amorphous InGaZnO4 of low density (5.24 g/cm³), O atom (bonded to 2 In, 1 Ga and 1 Zn; to 1 In, 1 Ga and 1 Zn without the defect; 2.84 Å from the defect) at interstitial H (charge -1; as H on metal; nearest metals In at 1.7 Å, Ga at 3.1 Å, Ga at 3.5 Å, Zn at 3.7 Å and Ga at 3.7 Å) | r2SCAN meta-GGA (remark: not checked against measurements; a learned potential made the glass; usually not the lowest form at this charge; without the cell's charged background, about 0.2 eV higher per unit of positive charge; with the core hole its sign may differ) | O 1s binding energy shift in the initial-state approximation, relative to the O mean in the pristine film 0.36 eV | initial-state O 1s core-level binding energy shift relative to the same atom in the defect-free structure -0.28 eV